O–In pair (neutral atoms, isolated), lowest-energy state found, separate α and β spatial orbitals by scalar-relativistic r2SCAN => expectation value of S² (0.2 Å apart) 0.77, expectation value of S² (0.25 Å apart) 0.76, expectation value of S² (0.3 Å apart) 0.76, expectation value of S² (0.35 Å apart) 0.76, expectation value of S² (0.4 Å apart) 0.76, expectation value of S² (0.45 Å apart) 0.76
amorphous phase of In-Ga-Zn-O with 2:3:1 cation stoichiometry, Zn atom (bonded to 4 O at 1.84 to 2.00 Å), pristine, quenched model 2 by LAK on r2SCAN geometries (remark: such values missed their lab check; a learned potential made the glass) => quadrupole coupling C_Q of ⁶⁷Zn -24.0 MHz
cubic Rh (rhodium) [Fm3̄m], (111) cleavage with Li replacing Rh atoms at the fracture plane, 4.0 Li atoms/nm² (1 per 4 primitive surface cells), charge-neutral supercell, cleaved between atomic layers 2.19 Å apart by r2SCAN meta-GGA => rigid separation energy (at a rigid opening of 0.25 Å) 0.395 J/m², rigid separation energy (at a rigid opening of 0.45 Å) 0.991 J/m², rigid separation energy (at a rigid opening of 0.49 Å) 1.119 J/m², rigid separation energy (at a rigid opening of 0.65 Å) 1.621 J/m², rigid separation energy (at a rigid opening of 0.9 Å) 2.327 J/m², rigid separation energy (at a rigid opening of 1.4 Å) 3.330 J/m²
quartz (silica) [P3₂21], Cu–B defect pair (Cuᵢ–B_Si), charge 0, C1 symmetry, local vibrational mode: the 4th highest of 4, in a phonon gap by r2SCAN meta-GGA (remark: its lab check passed, but had no case like this; may lie within the host's longitudinal optical band) => harmonic wavenumber 895 cm-1, harmonic wavenumber (¹⁰B in place of ¹¹B at the defect's B) 921 cm-1
cubic ZnTe (zinc telluride) [F4̄3m], (111) ISF, 3% tensile strain normal to the plane, including the work done against the constant normal stress by PBEsol on r2SCAN geometries (remark: not checked against measurements) => fault energy 15.6 mJ/m²
bare AlN(101̄0) surface, C atom (bonded to H and 2 C) of intact adsorbed acetylacetone (enol), at a coverage of 1.08/nm² by r2SCAN+rVV10 (remark: at best metastable, as a reacted form is lower) => bond length C-H 1.08 Å, shortest bond length C-C 1.35 Å, longest bond length C-C 1.50 Å, height above the adsorbate-free surface's top heavy atom 2.4 Å
aqueous conversion of [SbF2(OH)(H2O)2] (distorted square pyramidal, singlet) to [SbF2(OH)] (trigonal pyramidal, singlet), balanced with H2O(l) by r2SCAN-D4/SMD//B3LYP-D4 with no outer waters (remark: not checked against measurements) => standard Gibbs energy change at 25 °C -13.6 kJ/mol
cation-deficient wurtzite Al₀.₇₅Sc₀.₂₅N with 2.08% of cation sites vacant to compensate Zr on 6.25% of cation sites, (0001) film, +1% biaxial strain, one Al₃₂Sc₁₂Zr₃N₄₈ SQS by r2SCAN+rVV10 (remark: this method missed its lab check) => optical permittivity perpendicular to c 5.06, optical permittivity along c 5.36
the third transition state in the aqueous cleavage of the Si-O bond of SiF3-OSi(OH)3 (a cluster model of SiO2) by acid hydrolysis with H3O⁺, 3 further explicit waters, etchant at 1 mol/L, associative path; at this point: H transfer by B3LYP-D4/C-PCM => Si-O distance (bond to the leaving group) 1.850 Å, magnitude of the imaginary frequency 332 cm-1
amorphous oxide of In and Ga in the atomic ratio 1:5, Ga atom (neighbours O at 1.85, 1.86, 1.88 and 1.90 Å; nearest metal Ga at 2.77 Å; 3.15 Å from the defect) at an O vacancy (charge +2; the missing O was bonded to 3 Ga; nearest metals Ga at 2.1 Å, Ga at 2.6 Å, Ga at 2.7 Å, Ga at 3.1 Å and Ga at 3.4 Å) by LAK on r2SCAN geometries (remark: such values missed their lab check; a learned potential made the glass; includes a lasting rearrangement of the glass; the sign means little, as η is near 1) => quadrupole coupling C_Q of ⁷¹Ga 10.6 MHz, field-gradient asymmetry η 0.89
first transition state in the aqueous cleavage of the Si-O bond of Si(OH)3-OGa(OH)2(H2O) (a cluster model of a silicate of Ga) by OH⁻, 3 further explicit waters, etchant at 1 mol/L, associative path; at this point: Si-O forms and 2 H transfers by ωB97M-V/SMD//B3LYP-D4 => Si-O Wiberg bond order (bond to the leaving group) 0.67, intrinsic atomic orbital charge on the central Si 1.85 e, intrinsic atomic orbital charge on the leaving O -0.98 e, Si-O Wiberg bond order (forming bond) 0.47
amorphous InGaZnO₄ (a-InGaZnO₄), O atom (bonded to 2 In and 1 Ga; 3.09 Å from the defect) at an O vacancy (charge 0; the missing O was bonded to 2 In and 1 Ga; nearest metals In at 1.4 Å, Ga at 1.7 Å, In at 2.2 Å, Ga at 3.7 Å and Ga at 3.7 Å) by HSE06 on r2SCAN geometries (remark: such values missed their lab check; a learned potential made the glass) => quadrupole coupling C_Q of ¹⁷O 5.48 MHz